DFT results

TiN (100), bare, inhibitor layer of phenylphosphonic acid (bound by PhPO3H2 → PC6H6O3* + ½ H2), 1.78 nm² cell by RPBE//r²SCAN+rVV10 (remark: r2SCAN+rVV10 missed its lab check on layers' densities and losses; its electronic state is in doubt) → coverage-dependent reaction energy per added molecule (0 to 0.6 molecules per nm²) -1.42 eV
non-crystalline Al$_{2}$O$_{3}$ with 7.2 surface OH groups per square nanometer, reaction MoCl5 → MoCl4* + Cl* at a full inhibitor layer of benzoic acid (bound by PhCOOH + OH* → C7H5O2* + H2O; 4.5 per nm²), 1.11 nm² cell by HSE06-D3(BJ)//r²SCAN+rVV10 (remark: not checked against measurements; from a constrained structure, not a true saddle; its electronic state is in doubt; one patch of a glass that a learned potential made; the slab has a lower form) → activation energy from the adsorbed state 4.64 eV
Rh(111) (clean surface), bis(ethylcyclopentadienyl)ruthenium adsorbed on a full inhibitor layer of (dimethylamino)trimethylsilane (bound by SiMe3(NMe2) → SiC5H14N* + ½ H2; 2.0 per nm²), less one molecule per cell,, 0.99 nm² cell by r²SCAN+rVV10 (remark: crowded by its periodic images; r2SCAN+rVV10's magnetism here may be an artefact) → shortest H–Rh distance between the molecule and the surface (H in the molecule, Rh in the surface) 2.63 angstrom, Ru height of the precursor above the pristine layer's top heavy atom 0.5 angstrom, total Bader charge of the adsorbed molecule -0.06 e
non-crystalline HfO$_{2}$ with 6.7 surface OH groups per square nanometer, reaction [C6H6N]* + Hf(OiPr)4 → OiPr* + [C6H6N]Hf(OiPr)3 (Hf(OiPr)4 = tetraisopropoxohafnium) at a full inhibitor layer of aniline (bound by aniline + OH* → C6H6N* + H2O; 4.2 per nm²), less one molecule per cell,, 1.19 nm² cell by r²SCAN+rVV10 (remark: not checked against measurements; from a constrained structure, not a true saddle; one patch of a glass that a learned potential made) → ΔE$_{TS}$ (vs. separated reactants) -0.49 eV
W(110) (clean surface), reaction Ta(NtBu)(NMe2)3 → C10H26N4Ta* + H* (by C-H scission; Ta(NtBu)(NMe2)3 = (tert-butylimido)tris(dimethylamido)tantalum) at a full inhibitor layer of aniline (bound by aniline → C6H6N* + ½ H2; 2.7 per nm²), less one molecule per cell,, 1.48 nm² cell, gas at 10 Pa by transition-state theory on optB88-vdW//r²SCAN+rVV10 (remark: not checked against measurements; its electronic state is in doubt; with estimated vibrations) → E$_{a}$(from adsorbed state, 250 °C) in the Arrhenius rate law 0.55 eV, log10 of the first-order rate constant for reaction of the adsorbed species, in s⁻¹, at 250 °C 3.8
bare Mo(110), reaction Ru(tmm)(CO)3 → Ru(tmm)(CO)2* + CO* (Ru(tmm)(CO)3 = tricarbonyl(trimethylenemethane)ruthenium) at a full inhibitor layer of butanal (bound by butanal → C4H7O* + ½ H2; 5.9 per nm²), less one molecule per cell,, 1.54 nm² cell, gas at 10 Pa by transition-state theory on r²SCAN+rVV10 (remark: not checked against measurements; a spectator ligand has slipped on or left its metal; from a constrained structure, not a true saddle; the inhibitors move aside, over an unknown barrier; the top may be a constrained point on the way into the layer; the top may be too high; with estimated vibrations) → log₁₀ of the net reaction rate per surface site (s⁻¹) at 150 °C, side reactions ignored -21.8, log₁₀ of the net reaction rate per surface site (s⁻¹) at 250 °C, side reactions ignored -18.1
Pt(111) (clean surface), reaction Ru(tmm)(CO)3 → C7H5O3Ru* + H* (by C-H scission; Ru(tmm)(CO)3 = tricarbonyl(trimethylenemethane)ruthenium) at a full inhibitor layer of pyridine (bound by pyridine → C5H4N* + ½ H2; 4.2 per nm²), 1.67 nm² cell by r²SCAN+rVV10 (remark: not checked against measurements; the inhibitors move aside, over an unknown barrier) → ΔE$_{TS}$ (vs. separated reactants) 1.22 eV, activation energy from the adsorbed state 1.73 eV, shift of the transition-state energy by the inhibitor, inhibited less uninhibited surface, each at its best site 4.25 eV, reaction energy to the adsorbed products, relative to the separated reactants 0.66 eV
Cl-passivated Si(100)-2×1 with each dimer atom bonded to one Cl, reaction SnCl4 → SnCl3* + Cl* (opening one of the surface's Si-Si bonds), 1.18 nm² cell, gas at 10 Pa by transition-state theory on optB88-vdW//r²SCAN+rVV10 (remark: r2SCAN+rVV10 missed its lab check on sticking probabilities; an approximate top, which may be no true saddle; its electronic state is in doubt; with estimated vibrations) → E$_{a}$(from adsorbed state, 250 °C) in the Arrhenius rate law 1.74 eV, log10 of the first-order rate constant for reaction of the adsorbed species, in s⁻¹, at 250 °C -4.0, log10 of the backward rate constant (s⁻¹) at 250 °C 9.4, log10 of the gross forward rate per site in s⁻¹ at 250 °C, not corrected for the reverse reaction -12.7
non-crystalline SiO$_{2}$ with 4.1 surface OH groups per square nanometer, reaction O-[C3H9Si]* + Mn(iPr-amd)2 → O-Mn(iPr-amd)* + [C3H9Si]iPr-amd (Mn(iPr-amd)2 = bis(N,N'-diisopropylacetamidinato)manganese) at a full inhibitor layer of (dimethylamino)trimethylsilane (bound by SiMe3(NMe2) + H* → SiC3H9* + C2H7N; 2.8 per nm²), less one molecule per cell,, 1.45 nm² cell, gas at 10 Pa by transition-state theory on ωB97M-V//r²SCAN+rVV10 (remark: not checked against measurements; a higher saddle may lie on the way; an unconfirmed saddle; crowded by its periodic images; one patch of a glass that a learned potential made; the slab has a lower form; with estimated vibrations) → log10 of the first-order rate constant for reaction of the adsorbed species, in s⁻¹, at 250 °C -16.1
clean NiSi(010) (Pnma setting, b the shortest axis), reaction MoO2Cl2 → MoO2Cl* + Cl*, 1.13 nm² cell, gas at 10 Pa by transition-state theory on r²SCAN+rVV10 (remark: this method missed its lab check on sticking probabilities; a higher saddle may lie on the way; a structure isn't fully relaxed; includes a rearrangement of the surface; its electronic state is in doubt; the adsorbed molecule has a nearly broken bond; the path was followed in a higher electronic state; the saddle may be that of another motion; the slab has a lower form) → E$_{a}$(from adsorbed state, 250 °C) in the Arrhenius rate law 1.68 eV, log10 of the frequency factor for reaction of the adsorbed molecule in s⁻¹ at 250 °C 12.5, log10 of the first-order rate constant for reaction of the adsorbed species, in s⁻¹, at 250 °C -3.6, log10 of the gross forward rate per site in s⁻¹ at 250 °C, not corrected for the reverse reaction -3.6
Co(0001) (clean surface), reaction Hf(OiPr)4 → Hf(OiPr)3* + OiPr* (Hf(OiPr)4 = tetraisopropoxohafnium), 1.47 nm² cell by r²SCAN+rVV10 → Bader charge on the reacting Hf atom in the transition state 2.33 e, Bader charge on the reacting O atom in the transition state -1.17 e
Si0.5Ge0.5(100), with OH on each dimer's Si and H on its Ge, on alternate sides of the row, reaction O-H* + MoO2Cl2 → O-MoO2Cl* + HCl, 1.22 nm² cell by HSE06-D3(BJ)//r²SCAN+rVV10 (remark: r2SCAN+rVV10 missed its lab check on barriers; a lower, reacted state exists; one random arrangement of the alloy) → activation energy from the adsorbed state 0.72 eV
bare Cu(111), reaction HfCp(NMe2)3 → C11H22HfN3* + H* (by C-H scission; HfCp(NMe2)3 = (cyclopentadienyl)tris(dimethylamido)hafnium) at a full inhibitor layer of octylphosphonic acid (bound by OctPO3H2 → PC8H18O3* + ½ H2; 5.4 per nm²), 1.48 nm² cell, gas at 10 Pa by transition-state theory on optB88-vdW//r²SCAN+rVV10 (remark: not checked against measurements; a surface atom is drawn up, over an unknown barrier; from a constrained structure, not a true saddle; its electronic state is in doubt; with estimated vibrations) → E$_{a}$(from adsorbed state, 250 °C) in the Arrhenius rate law 4.18 eV, log10 of the first-order rate constant for reaction of the adsorbed species, in s⁻¹, at 250 °C -27.5, decadic logarithm of the reaction probability per incident molecule at 250 °C -40.2
β-Si3N4(0001) with 6.0 OH and 6.0 NH per nm², reaction N-H* + Ru(C6H6)(chd) → N-Ru(C6H6)(chd·H)* (Ru(C6H6)(chd) = (benzene)(1,3-cyclohexadiene)ruthenium), 1.50 nm² cell by r²SCAN+rVV10 (remark: not checked against measurements; other bonds change too; the path runs on past a lower product; the slab has a lower form) → reaction energy to the adsorbed products, relative to the separated reactants 2.12 eV
bare Ru(0001), reaction Hf(NMe2)4 → Hf(NMe2)3* + NMe2* (Hf(NMe2)4 = tetrakis(dimethylamido)hafnium) at a full inhibitor layer of CF3C2H4SH (bound by CF3C2H4SH → C3H4SF3* + ½ H2; 5.7 per nm²), less one molecule per cell,, 1.57 nm² cell, gas at 10 Pa by transition-state theory on r²SCAN+rVV10 (remark: not checked against measurements; a surface atom is drawn up, over an unknown barrier; from a constrained structure, not a true saddle; the final products' energy is unknown; the reference layer relaxed to a lower form; with estimated vibrations) → log₁₀ of the net reaction rate per surface site (s⁻¹) at 150 °C, side reactions ignored -71.8, log₁₀ of the net reaction rate per surface site (s⁻¹) at 250 °C, side reactions ignored -59.4, log₁₀ of the net reaction rate per surface site (s⁻¹) at 350 °C, side reactions ignored -50.9
wurtzite CoO(0001) with 5.7 bridging OH per nm² (a model of cobalt's native oxide), carrying the product of Ru(dmbd)(CO)3 → Ru(dmbd)(CO)2* + CO, H2 adsorbed, 1.40 nm² cell, gas at 10 Pa by transition-state theory on HSE06-D3(BJ)//r²SCAN+rVV10 (remark: not checked against measurements) → log10(θ) at adsorption-desorption equilibrium for the intact molecule, 250 °C, reactions ignored -7.5
amorphous Ta$_{2}$O$_{5}$ at an OH density of 4.7 per nm² on which Ru(dmpd)2 has reacted with a surface O-H* to give O-Ru(dmpd)* and Hdmpd, reaction Ru(dmpd)* + H2 → RuH(dmpd)* + H* (with that H on an atom that held the fragment), 1.27 nm² cell by r²SCAN+rVV10 (remark: one patch of a glass that a learned potential made; the precursor's own reaction is doubtful; the slab has a lower form) → final-state (FS) bond length of the new H–O bond 0.96 angstrom, final-state (FS) bond length of the new Ru–H bond 1.65 angstrom
bare c-TaN(100) (distorted), reaction pyridine → C5H4N* + H* (by C-H scission, with the H going to the surface's N), 1.54 nm² cell by r²SCAN+rVV10 (remark: a structure isn't fully relaxed; the ideal slab's distortion is peculiar to this cell) → Bader charge on the reacting Ta atom in the transition state 1.95 e, Bader charge on the reacting N atom in the transition state -1.57 e, Bader charge on the reacting C atom in the transition state -0.04 e, Bader charge on the reacting H atom in the transition state 0.42 e